LaAuGa6 (space group #123), -1% biaxial strain parallel to (100); hybrid DFT (HSE06) (remark: without LO-TO splitting); top optical phonon: 262 cm-1